compound & symmetry & case & functional & remark & result \\
\hline
MgZnO2 (Pmc21) with 12.5% of the Mg sites occupied by W (2.6×10²¹ cm⁻³) & - & ordered alloy supercell, periodic charge-neutral doping, pristine r2SCAN lattice constants, SOC not included & HSE06 on r²SCAN geometries & not checked against measurements; the host is distorted throughout the cell & mean energy of the second-lowest minority-spin W d level in the conduction band (above the valence band edge) 7.76 eV; bottom of the second-lowest minority-spin W d level in the conduction band (above the valence band edge) 7.40 eV; top of the second-lowest minority-spin W d level in the conduction band (above the valence band edge) 8.45 eV; filling of the second-lowest minority-spin W d level in the conduction band 0.0 %; share on W of the second-lowest minority-spin W d level in the conduction band 28 % \\
dicobalt hexacarbonyl tert-butylacetylene adsorbed on bare rutile TiO2(110) & - & molecular adsorption, coverage 0.65 nm⁻² & r²SCAN+rVV10 & - & shortest bond from adsorbate O to surface Ti 2.34 Å; largest change in Co-C bond length on adsorption -0.032 Å; largest change in C-O bond length on adsorption 0.012 Å \\
freestanding SnO2 thin film with (110) surfaces and 2 cation layers derived from the orthorhombic α-PbO2-type structure (Pbcn) & - & Miller indices referred to a 4.7 × 5.7 × 5.2 Å cell, clean surface & r²SCAN+rVV10 & the same calculation in HSE06 missed its lab check; the k-mesh can miss a band edge & ionisation energy (from the bulk band edge, mean of both faces) 8.09 eV \\
oxidation of the Si–Sn linkage in the SiGeSn model compound SiH3–SnH3 with AcOOH in H2O & - & with 3 extra water molecules treated explicitly, 1 mol L⁻¹ etchant, oxidation via a multistep mechanism & LC-ωPBE-D3(BJ)/SMD//B3LYP-D4 & this method missed its lab check; no saddle was found, so a constrained structure stands in for it & Gibbs energy of the first transition state relative to the separated reactants (Si-O forms, 25 °C) 103.0 kJ/mol \\
α-cristobalite SiO2(101) at a hydroxyl coverage of 4.9 nm⁻² (one OH per silanol Si) & - & reaction O-SnCl3* + NH3 → O-SnCl2(NH2)* + HCl (co-reactant's ligand exchange; following O-H* + SnCl4 → O-SnCl3* + HCl; the grafted Sn is bonded to one O of the surface), simulation box cross-sectional area: 1.63 nm2 & rev-vdW-DF2//r²SCAN+rVV10 & not checked against measurements & adsorption energy before reaction (negative if bound) -1.27 eV; reaction energy (from the separated reactants to the separated products) 0.46 eV; reaction energy (from the separated reactants to the separated products, at the best site found) 0.40 eV; reaction energy (from the separated reactants to the adsorbed products, before desorption) -0.02 eV; desorption energy of the gaseous product 0.49 eV \\
cubic Y2O3 & Ia-3 & Fe diffusing interstitially, path: the lowest for long-range travel, charge 0 & HSE & a rival form or path lies close; the supercell may bias an open shell's anisotropy; not checked against measurements & slope of the migration barrier with tensile biaxial strain in the (001) plane (minimum over orientations) -78 meV/%; slope of the migration barrier with tensile biaxial strain in the (001) plane (maximum over orientations) 35 meV/%; slope of the migration barrier with tensile strain under uniaxial stress along [110] (minimum over orientations) -60 meV/%; slope of the migration barrier with tensile strain under uniaxial stress along [110] (maximum over orientations) 56 meV/% \\
amorphous phase of In-Ga-Zn-O with 1:4:1 cation stoichiometry & - & Ga atom (bonded to 4 O and 1 H; to 5 O without the defect; 1.77 Å from the defect) at an O vacancy holding two H (charge 0; as two H on metals; the missing O was bonded to 1 In, 1 Ga and 1 Zn; nearest metals Zn at 2.1 Å, Ga at 2.2 Å, In at 2.6 Å, Ga at 2.8 Å and Zn at 3.1 Å) & HSE06 on r²SCAN geometries & such values missed their lab check; a learned potential made the glass & quadrupole coupling C_Q of ⁷¹Ga 11.2 MHz \\
V_O near the interfaces of SiO2 on the two polar faces of 4H-SiC & - & 3.5 Å into the amorphous SiO2 from interface 1, the Si face, (0001), of 4H-SiC against SiO2, total charge 0, reaction: Si-Si + HF → Si-F + H-Si & HSE & one path at one site in one model; only one step of a longer route, starting from an intermediate; not checked against measurements & forward barrier 0.83 eV; reverse barrier 3.39 eV; reaction energy (final less initial state) -2.56 eV \\
amorphous HfO2 bearing 6.7 OH groups per square nanometer & - & Br atom (in Br3Si; bonded to Si; one of 3 alike) of reacted SiBr4 (split into Br3Si (on O) and Br (on Hf)), surface coverage 0.84 nm⁻² & HSE06 ΔSCF on r²SCAN+rVV10 geometries & its lab check passed, but had no case like this; one small patch, and a learned potential made the glass; other products may be lower & core-level Br 3d5/2 binding energy (from the vacuum level of the adsorbate-free surface, calibrated to one measured line) 74.53 eV \\
InGaZnO4 & P2/m & H–vacancy complex (H(i)–V(In)), ordered cation arrangement, at the In site with 6 O nearest neighbours, mean distance 2.19 Å, net magnetization 2 μB in charge state +2 and 1 μB in charge state +1 & r²SCAN & the same atoms are lower as another defect; one vibration describes it poorly; one charge would lose its carrier to a band; such values missed their lab check & effective phonon energy (charge +2, along the +2/+1 configuration coordinate) 15 meV; Huang Rhys factor (charge +1, from the geometry of charge +2) 54; effective phonon energy (charge +1, along the +2/+1 configuration coordinate) 25 meV \\
WOCl3 adsorbed on the Si-terminated (112) surface of tetragonal WSi2 precovered with Si at 14.5 nm⁻² & - & slab area 1.24 × 10⁻¹⁴ cm² per cell & r²SCAN+rVV10//rev-vdW-DF2 & the same calculation in rev-vdW-DF2 missed its lab check on clean surfaces; the surface itself rearranges; the layer rearranges into a lower form than its reference; an adsorbed state may be short-lived; the search may have missed a lower arrangement of the layer & change in adsorption energy from the clean surface (positive if weaker) 0.47 eV \\
hexafluorobutadiene adsorbed on bare β-Si3N4(0001) & - & molecular adsorption, coverage 0.67 nm⁻² & rev-vdW-DF2//r²SCAN+rVV10 & not checked against measurements; the surface is metastable, as it has a lower form; at best metastable, as a reacted form is lower in r2SCAN+rVV10 & adsorption energy (negative if bound) -2.68 eV \\
an As dangling bond (backed by three Ga) with added F near the interface of HfO2 on GaAs(110) & - & 1.1 Å into the GaAs from interface 2, the lower (110) face of GaAs against HfO2 & HSE & one site in one model; the site was built around H, so may be tight; a lower structure may be missing; the passivant doesn't stay bonded at the defect; the defect moves or rebonds away from this site; its depth differs with its charge; not checked against measurements & binding energy (positive if bound) relative to interstitial F 6.7 Å into the GaAs (Fermi level at the VBM of GaAs) 2.09 eV; binding energy (positive if bound) relative to interstitial F 6.7 Å into the GaAs (Fermi level at mid-gap of GaAs) 2.25 eV; binding energy (positive if bound) relative to interstitial F 6.7 Å into the GaAs (Fermi level at the CBM of GaAs) 2.25 eV \\
amorphous indium-zinc oxide (5:1 In:Zn) & - & O atom (bonded to 2 In and 1 Zn; to 3 In and 1 Zn without the defect; 3.16 Å from the defect) at interstitial H (charge -1; as H on metal; nearest metals In at 1.8 Å, Zn at 1.9 Å, In at 2.8 Å, Zn at 2.9 Å and In at 2.9 Å) & r²SCAN & such values missed their lab check; a learned potential made the glass; usually not the lowest form at this charge & quadrupole coupling C_Q of ¹⁷O 3.55 MHz; field-gradient asymmetry η 0.84 \\
initially bare Cu(100), after adsorbing 15.8 S per nm² & - & 1.01 nm² cell & r²SCAN+rVV10 & a rebuilt layer, which a real surface needn't reach & number of broken back bonds in the cell 76 \\
AlN & - & O–C complex (O(N)–C(N)), charge +1, spin 1/2, about C1 symmetry, nucleus: Al with 3 N at 1.88 to 1.90 Å and 1 C at 1.95 Å, 1.95 Å from the atom with the most spin & PBEsol on HSE06 geometries & - & quadrupole coupling eQVzz/h of ²⁷Al 3.65 MHz; net spin on the atom (in its Voronoi cell) 0.006 electrons \\
tetragonal (P42/nmc) Hf0.5Zr0.5O2 with Al on 12.5% of the cation sites and Mo on 6.25% of the cation sites & - & stress-free, one quasi-random Hf13Zr13Al4Mo2O64 cell & r²SCAN+rVV10 & not checked against measurements; the tetragonal cell is distorted, and is tetragonal only on average & shortest edge of the pseudocubic cell 5.020 Å; middle edge of the pseudocubic cell 5.035 Å; longest edge of the pseudocubic cell 5.215 Å \\
a single Bi adatom at a B step (with a triangular microfacet) of Ir(111) & - & - & RPBE & the same calculation in r2SCAN+rVV10 missed its lab check on metal adatoms & adsorption energy at the step's foot, from the free atom (negative if bound) -4.138 eV \\
GaN & - & substitutional Ru on the Ga site (Ru(Ga)), charge -1, spin 2, about Cs symmetry, nucleus: Ga with 4 N at 1.95 Å, 5.22 Å from the atom with the most spin & PBEsol on HSE06 geometries & the ground state is unsure; the isotropic part lacks core polarization & isotropic ⁶⁹Ga hyperfine coupling a 8.96 MHz; axial ⁶⁹Ga hyperfine coupling b (A∥ = a + 2b) 0.44 MHz \\
displacement of one H2O from aqueous [Ce(H2O)8]³⁺ by SO3²⁻ to form [Ce(SO3)(H2O)7]⁺ & - & ligand, in any protonation state: sulfite & ωB97M-V/C-PCM//B3LYP-D4 with no outer waters & the same calculation in ωB97M-V/SMD missed its lab check & log10 of the binding constant at 25 °C 30.5 \\
a free-standing (100) film of 6 cation layers cut from polar orthorhombic (Pca21) Hf0.5Zr0.5O2 & - & polar axis c, Hf and Zr in alternate planes, 1×2 cell, bare, doped with 1 Be for Hf and 1 O vacancy per 51 Å² cell, dopants in the outermost cation layer at the face with the lower vacuum level before doping & r²SCAN on r²SCAN+rVV10 geometries & the same calculation in r2SCAN+rVV10 missed its lab check; the doped film is only metastable with the dopants in the middle; includes a rearrangement of a face with the dopants in the middle & segregation energy from the film's middle (negative if favorable) -2.930 eV per Be \\
a shorted capacitor of wurtzite Al0.67Sc0.33N (0001) between Mo(110) electrodes & - & 8 cation planes thick, ordered alloy with zigzag chains of the rarer cation, bcc Mo strained to fit the film, abrupt single-domain model, with Ru in place of the metal of the electrode's first plane at its top interface & TASK on r²SCAN+rVV10 geometries & not checked against measurements; an electrode reconstructed & difference between the polarities in the two interfaces' mean electron barrier (polarized up minus down) -0.33 eV \\
ordered Hf0.5Zr0.5O2 & Pc & substitutional N on the O site (N(O)), at an O site coordinated by 2 Hf and 2 Zr (mean distance 2.19 Å), magnetic moment 0 μB in charge state +7 and 1 μB in charge state +6, metastable configuration in charge state +6 & HISS + one-dimensional multiphonon theory with HSE06 coupling & it has rearranged away from the named sites; one charge is never the lowest (negative U); an unsure charge correction; a lower structure may be missing; from an extrapolated curve; such values missed their lab check badly, and real capture can be far faster & direct multiphonon capture cross-section at 300 K (electron capture at charge +7) 2e-15 cm² \\
amorphous phase of In-Ga-Zn-O with 1:3:2 cation stoichiometry & - & O atom (bonded to 2 Ga and 1 Zn; 4.00 Å from the defect) at interstitial H (charge -1; as H on metal; nearest metals Zn at 1.6 Å, Ga at 1.9 Å, Ga at 2.7 Å, Zn at 2.7 Å and Zn at 3.6 Å) & HSE06 on r²SCAN geometries & such values missed their lab check; a learned potential made the glass; usually not the lowest form at this charge & quadrupole coupling C_Q of ¹⁷O 6.16 MHz \\
water attack on the SiN_x model cluster SiF3-NHSiH3 in the aqueous phase with rupture of the Si–N bond & - & associative mechanism in pure water, 6 extra explicit H2O, alternative to the lowest-energy path found & PBE0-D3(BJ)/SMD//B3LYP-D4 & this method missed its lab check; rough, as a constrained structure stands in for a saddle; ωB97M-V's Si-N barriers are far below those from measured etch rates & Gibbs energy barrier at 25 °C (largest rise from the reactants or any minimum reached first) 27.3 kJ/mol \\
c-BN & - & H–Mg complex (H(i)–Mg(B)), charge +1, spin 1/2, about Cs symmetry, nucleus: N with 3 B at 1.52 Å and 1 Mg at 1.86 Å, with the most spin & r²SCAN on HSE06 geometries & probably depends on the cell's size; the sign means little, as η is near 1 & quadrupole coupling eQVzz/h of ¹⁴N -1.18 MHz \\
the aqueous cleavage of the Hf-O bond of Hf(OH)3-OHf(OH)3 (a cluster model of HfO2) by water & - & no further explicit waters, etchant at 1 mol/L, hydrolysis & ωB97M-V/C-PCM//B3LYP-D4 & this method missed its lab check; the metal has fewer neighbors than in many solids, so may react far more easily than its film; the metal may hold too few waters; ωB97M-V's barriers on metals are below measured ones; forms with a further bridge, which can be much lower, were left out & Gibbs energy barrier at 25 °C (largest rise from the reactants or any minimum reached first) 78.2 kJ/mol; log10 of the Eyring rate per bond in s⁻¹ (25 °C, in pure water) -0.9 \\
zircon-type ZrSiO4 & - & vacancy–P complex (V(Si)–P(Si)), in the q = -3 charge state & r²SCAN & such values missed their lab check, which had only other elements & initial-state Zr 3d binding-energy shift from the perfect crystal (one atom 2.6 Å from the defect's centre) -1.57 eV; initial-state Zr 3d binding-energy shift from the perfect crystal (one atom 2.8 Å from the defect's centre) -1.53 eV; initial-state Zr 3d binding-energy shift from the perfect crystal (mean over 2 atoms 3.7 Å from the defect's centre) -1.59 eV; initial-state Zr 3d binding-energy shift from the perfect crystal (one atom 3.8 Å from the defect's centre) -1.58 eV; initial-state Zr 3d binding-energy shift from the perfect crystal (one atom 4.1 Å from the defect's centre) -0.49 eV \\
gaseous RhO(hfac)(CO)2 & - & hfac: hexafluoroacetylacetonate & PW6B95-D3(BJ)//ωB97X-D3(BJ) & a species has a lower, rearranged form & energy of the singlet relative to the triplet 12.6 kJ/mol \\
the reaction H2O2* → 2 OH* on Mo(110) precovered with 1.1 PhMe per nm² & - & 1.75 nm² cell & harmonic transition-state theory on r²SCAN+rVV10//rev-vdW-DF2 & the same calculation in rev-vdW-DF2 missed its lab check on clean surfaces' barriers; a lower path, on which other bonds change too, may exist; no saddle, as the path falls straight to the products; may be too fast, as any rise to the separated fragments isn't counted; a reactant or product has no intact minimum & log10 of the backward rate constant in s⁻¹ (300 °C, per site at unit coverages) -34.5 \\
displacement of 2 H2O from aqueous [Ce(H2O)8]³⁺ by one C7H4O3²⁻ ion to form [Ce(C7H4O3)(H2O)6]⁺ & - & ligand, in any protonation state: salicylate & ωB97M-V/SMD//B3LYP-D4 with no outer waters & this method missed its lab check; the method's mean absolute error on like measurements is 9.3 log units & log10 of the binding constant at 25 °C 19.3; standard Gibbs energy of reaction at 25 °C -110.4 kJ/mol \\
HfO2/SiO2 on s-Si0.75Ge0.25(001) (pseudomorphic to Si) & - & model's only Hf atom bonded to eight O in the amorphous HfO2 in a stack & PBEsol on HSE06 geometries & atoms' shifts narrowly missed their lab check; one small model of the interface; the alloy is an ordered stand-in; the frozen core made Hf's shifts 21% too large in test molecules & initial-state Hf 4f binding-energy shift (relative to the mean line inside the amorphous HfO2) 0.33 eV \\